Hf0.5Zr0.5O2 with the monoclinic P21/c structure, Gd acceptors on 6.25% of the cation sublattice, O-site vacancies (1.56%) providing charge compensation, epitaxially strained to the (001) plane of the polar phase at 0% biaxial strain, in its own lowest-energy orientation, single Hf15Zr15Gd2O63 SQS by HSE06 on r2SCAN+rVV10 geometries (remark: not checked against measurements; 4f levels left out) -> HOMO energy relative to the polar Pca2_1 film, anion-aligned -0.06 eV, lowest unoccupied level relative to that of the polar Pca21 film, aligned at the anions 0.43 eV
gaseous SiMe3(iBu), name: isobutyltrimethylsilane by binary-encounter-Bethe (BEB) theory on Hartree-Fock orbitals with an ωB97M-V threshold (remark: not checked against measurements) -> Maxwellian-averaged ionization rate coefficient at an electron temperature of 2 eV 3.5e-16 m³/s, Maxwellian-averaged ionization rate coefficient at an electron temperature of 3 eV 3.4e-15 m³/s, Maxwellian-averaged ionization rate coefficient at an electron temperature of 5 eV 2.5e-14 m³/s, Maxwellian-averaged ionization rate coefficient at an electron temperature of 10 eV 1.5e-13 m³/s
reaction 13 Al(CH3CH(CH2)CH3)3(g) + 3 TiCl4(g) → Ti3Al(s) + 12 Al(CH3CH(CH2)CH3)2Cl(g) + 15/2 CH3CH(CH3)CH3(g) + 15/2 CH3C(CH2)CH3(g) by CCSD(T) with measured sublimation enthalpies and rev-vdW-DF2's formation energy of the solid -> ΔH_298K for the reaction -2.94 eV
bare C54-phase TiSi2(001), N atom (bonded to 2 C and Hf) of intact adsorbed HfCp(NMe2)3, surface concentration Γ = 0.64 nm⁻² by RPBE ΔSCF on r2SCAN+rVV10 geometries (remark: its lab check passed, but had no case like this; the thin slab distorts; the surface is metastable, as it has a lower form; partly dissociated, with a bond stretched by over 18%; the hole is probably overscreened in this small cell; a charge-transfer final state, so the main line may lie higher) -> N 1s core-level binding energy (CLBE, Fermi-level reference, aligned to one measured peak) 398.07 eV
clean Rh(111), ordered monolayer of the thiol C4H10S (R-SH → RS* + ½ H2, R = butyl), 5.36 molecules/nm², 1 per cell by rev-vdW-DF2 (remark: this kind of calculation missed its lab check; such changes were mostly too negative) -> work function change upon coating -1.98 eV
(0001)-oriented wurtzite AlN between short-circuited (110)-oriented WSi2 electrodes, 8 cation planes thick, tetragonal WSi2 strained to fit the film, abrupt single-domain model by LDA on r2SCAN+rVV10 geometries (remark: the same calculation in HSE06 missed its lab check; an electrode reconstructed) -> electron barrier height for polarization directed away from the interface 2.30 eV, electron barrier Φe at the interface with positive bound polarization charge 2.58 eV, hole barrier height for polarization directed away from the interface 2.03 eV, hole Schottky barrier height with polarization pointing toward the interface 1.74 eV
rutile TiO2 with 1 Sn for Ti in 8 formula units, (110) film clamped to the lattice of MoO2, space group Cm, the ideal rutile cell's axes a ≤ b by r2SCAN+rVV10 (remark: not checked against measurements; undoped rutile TiO2 comes out much too soft; includes local shifts around the defects) -> polar displacement parallel to a averaged over titanium sites 0.030 Å, average polar displacement of Ti along b 0.030 Å, mean polar displacement Δ_Ti along c 0.001 Å
SiHF adsorbed on tetragonal MoSi2(110) with mixed Mo/Si termination by rev-vdW-DF2 (remark: this method missed its lab check) -> E_f [HF(g)/SiH4(g)/H2(g) reference] -2.08 eV
a-Si3N4 with 4.3 NH2/nm² and 4.3 NH/nm², reaction [C11H19O2]* + Mo(CO)6 → [C11H19O2]Mo(CO)5* + CO at a full inhibitor layer of 2,2,6,6-tetramethyl-3,5-heptanedione (enol) (bound by Hthd + NH2* → C11H19O2* + NH3; 1.7 per nm²), supercell area 1.16 nm², p_gas = 10 Pa by transition-state theory on HSE06-D3(BJ)//r2SCAN+rVV10 (remark: not checked against measurements; its edge-sharing tetrahedra may be unusually reactive; one patch of a glass that a learned potential made; the slab has a lower form; with estimated vibrations) -> log10(net TOF / s⁻¹) at 150 °C, without competing reactions -20.3, log10(net TOF / s⁻¹) at 250 °C, without competing reactions -16.5, log10(net TOF / s⁻¹) at 350 °C, without competing reactions -13.8
ZrCo2Si2 (I4/mmm) by RPBE + Boltzmann transport (remark: the same calculation in r2SCAN missed its lab check) -> a-axis phonon-limited resistivity at 373 K 25.7 μΩ·cm, electron-phonon resistivity at 373 K along [001] 10.7 μΩ·cm, directionally averaged electron-phonon resistivity at 373 K 17.5 μΩ·cm
pair of neutral F and S atoms in vacuum, energies in the center-of-mass system, collision at zero impact parameter, lowest state found by scalar-relativistic CCSD(T) (remark: not checked against measurements) -> closest-approach distance at 1000 eV 0.3431 Å, closest-approach distance at 3000 eV 0.2103 Å
gaseous IrOBr⁻, doublet, anion of: bromooxoiridium by B2GP-PLYP-D3(BJ)//ωB97X-D3(BJ) (remark: a ground state's spin is unsure; spin-contaminated) -> ΔE_elec (quartet − doublet) 0.11 eV
H-terminated Ge(110) except at the reaction site, reaction SiCl4(g) → SiCl3* + Cl* (dissociative adsorption) at two bonded surface atoms (bare Ge and bare Ge), 1.36 nm² surface cell by rev-vdW-DF2//r2SCAN+rVV10 (remark: r2SCAN+rVV10 missed its lab check on barriers) -> Ea from the adsorbed state 0.64 eV, transition-state energy relative to the separated reactants 0.31 eV, barrier for the reverse reaction 1.50 eV, overall kinetic barrier (largest cumulative energy climb between any state and a later one) 0.64 eV
V_O near the SiO2/Si3N4 interface, z = 4.1 Å into a-SiO2 (z = 0 at interface 2), bonding neighbors: 2 Si, EF = 0 at the a-Si3N4 VBM, O2 molecules as chemical potential reference by r²SCAN (remark: one site in one model; not converged with the cell's size; not checked against measurements) -> E^f (q = +2) 4.57 eV, E^f (q = -1) 7.80 eV
substitutional Cu on the Ta site in amorphous Ta39Al14N47, averaged over sites by RPBE on r2SCAN geometries (remark: not checked against measurements; a learned potential made the glass; some hops differ from the host atom's; sites were chosen for an easy hop of the host's atom) -> defect-pair binding energy with a neighbouring V_Ta (positive: attractive, negative: repulsive) -0.62 eV, ΔEa vs Ta self-diffusion, vacancy hop (barrier difference − binding) -0.47 eV
copper substituted for nickel at the (110) twin boundary in MnP-structured NiSi, solute coverage 1.47 atoms/nm² by r²SCAN -> min. Cu-Si interatomic distance, d_min 2.35 Å, min. Cu-Ni interatomic distance, d_min 2.59 Å, Cu solute Bader net charge -0.13 e, solute-induced expansion normal to the boundary (relative to the clean boundary) 0.03 Å
gas-phase reaction SnHCl3 → SnHCl2 + Cl by a collision-limit estimate on ωB97M(2)//PBE0-D3(BJ) (remark: not checked against measurements) -> log10 of the upper limit to the high-pressure-limit rate constant (s⁻¹) at 200 °C -23.3, log10 of the upper limit to the high-pressure-limit rate constant (s⁻¹) at 300 °C -16.2, log10 of the upper limit to the high-pressure-limit rate constant (s⁻¹) at 400 °C -11.2
F⁻-induced B–O bond scission in the B2O3 model cluster B(OH)2-OB(OH)2 in water, 3 extra explicit H2O, [etchant] = 1 M, associative pathway by PBE0-D3(BJ)/SMD//B3LYP-D4 (remark: this method missed its lab check) -> Δ‡G at 25 °C (greatest increase from the reactants or any preceding local minimum) 69.2 kJ/mol, lg(k/s⁻¹) per bond from Eyring theory at 25 °C and c(etchant) = 1 mol/L 0.7
OH-terminated amorphous SiO2 (4.1 OH nm⁻²), reaction [C2H3O2]* + Ru(EtCp)(NC4H4) → EtCp* + [C2H3O2]Ru(NC4H4) (Ru(EtCp)(NC4H4) = (ethylcyclopentadienyl)(pyrrolyl)ruthenium) at a full inhibitor layer of acetic acid (bound by AcOH + OH* → C2H3O2* + H2O; 3.4 per nm²), less one molecule per cell,, supercell area 1.45 nm², p_gas = 10 Pa by transition-state theory on ωB97M-V//r2SCAN+rVV10 (remark: not checked against measurements; from a constrained structure, not a true saddle; one patch of a glass that a learned potential made; the slab has a lower form; with estimated vibrations) -> log10(net TOF / s⁻¹) at 150 °C, without competing reactions -34.1, log10(net TOF / s⁻¹) at 250 °C, without competing reactions -28.0, log10(net TOF / s⁻¹) at 350 °C, without competing reactions -23.8
amorphous In-Ga-Zn oxide (In:Ga:Zn = 4:2:3), Ga atom (bonded to 4 O at 1.81 to 1.86 Å), defect-free, quenched sample 2 by LAK on r2SCAN geometries (remark: such values missed their lab check; a learned potential made the glass) -> nuclear quadrupole coupling constant C_Q of ⁷¹Ga -14.0 MHz
non-polar orthorhombic (Pbcn) Hf0.5Zr0.5O2, clamped to the polar phase's (111) plane at +3% biaxial strain, in its own lowest orientation, one quasi-random Hf16Zr16O64 cell by r2SCAN+rVV10 (remark: not checked against measurements) -> shortest cell edge in the pseudocubic setting 5.041 Å, intermediate edge length of the pseudocubic cell 5.210 Å, length of the longest pseudocubic cell edge 5.574 Å
NiAl (110) surface, bare before adsorption, with 4.3 × 10¹⁴ F atoms/cm² adsorbed, 0.92 nm² surface cell by r2SCAN+rVV10 (remark: a rebuilt layer, which a real surface needn't reach; from a provisional projection) -> mean ICOHP of the intact Ni–Al back bonds before modification, for surface Ni bonded to 1 F of the added atoms -1.56 eV, post-modification mean ICOHP of surviving back bonds to Al at surface Ni bonded to 1 added F -1.43 eV
gas-phase reaction InH3(SMe2) → InH3 + Me2S by a collision-limit estimate on ωB97M(2)//PBE0-D3(BJ) (remark: not checked against measurements) -> log10 of the upper limit to the high-pressure-limit rate constant (s⁻¹) at 200 °C 9.2, log10 of the upper limit to the high-pressure-limit rate constant (s⁻¹) at 300 °C 10.5, log10 of the upper limit to the high-pressure-limit rate constant (s⁻¹) at 400 °C 11.3
the gas-phase silylation AlH(CH3)2 + SiHCl3 → AlH(SiCl3)(CH3) + CH4 by PBE0-D3(BJ)//ωB97X-D3(BJ) (remark: not checked against measurements) -> heat of reaction ΔH at 298 K -20.8 kJ/mol
one Nb atom on free-standing pristine graphene, where it lands by r2SCAN+rVV10 (remark: the spin state depends on the k-mesh) -> m_Hirshfeld(Nb) 3.70 μB, total magnetic moment 4.96 μB
Σ = 3 asymmetrical [1-10] tilt boundary (552)/(112) in b.c.c. tungsten by r²SCAN -> distance from the centre of the largest interstitial void to the nearest atomic nucleus 2.17 Å
reaction Ir(CO)2(g) + e⁻ → Ir(CO)⁺(g) + CO(g) + 2e⁻ by ωB97M-V//ωB97X-D3(BJ) (remark: not checked against measurements) -> thermodynamic threshold (T = 0 K) 10.38 eV
gas-phase reaction cyclo[CH(SiCl3)CHCHCHCH] → cyclo[C(SiCl3)CHCHCHCH] + H by ωB97M-V//PBE0-D3(BJ) (remark: not checked against measurements) -> ΔH_rxn at 298 K 346.2 kJ/mol
gaseous BiF⁻, anion of: bismuth monofluoride by ωB97M-V//ωB97X-D3(BJ) -> multiplicity of the most stable spin state 2
clean Mo(110), reaction MoO2(acac)2 → MoO2(acac)2* (between the inhibitors; MoO2(acac)2 = bis(acetylacetonato)dioxomolybdenum) at a full inhibitor layer of bis(dimethylamino)dimethylsilane (bound by SiMe2(NMe2)2 → SiC6H17N2* + ½ H2; 2.0 per nm²), 1.54 nm² supercell by optB88-vdW//r2SCAN+rVV10 (remark: not checked against measurements; the adsorbed precursor is ionized, so this holds only at about one per cell; the inhibitors move aside, over an unknown barrier; the top may be a constrained point on the way into the layer) -> activation barrier relative to the adsorbed state 1.36 eV
SiO2/4H-SiC(1-100), C atom (bonded to 3 Si at 1.79 Å; 0.0 Å from the defect's centre; 1.2 Å into the 4H-SiC from the interface) at a C dangling bond (backed by three Si) (charge -1; 1.2 Å into the 4H-SiC from the interface) in a stack by PBEsol ΔSCF on HSE06 geometries (remark: atoms' shifts narrowly missed their lab check; one small model of the interface) -> C 1s CLS vs. the mean BE inside defect-free 4H-SiC -1.99 eV, ΔE_init(C 1s) relative to the mean binding energy inside defect-free 4H-SiC -1.93 eV, screening term in ΔEB(C 1s), with the mean line inside the defect-free 4H-SiC taken as zero -0.06 eV
Heusler Rh2CuSn, r2SCAN-optimized geometry by r2SCAN + spin-orbit coupling + Boltzmann transport with a constant mean free path (remark: the same calculation in r2SCAN missed its lab check) -> apparent carrier conc. n_Hall at 295 K (from magnitude of avg. RH) 1.46 ×10²² cm⁻³, Hall mobility at 295 K normalized to a 1 nm mean free path 3.15 cm²/(V s)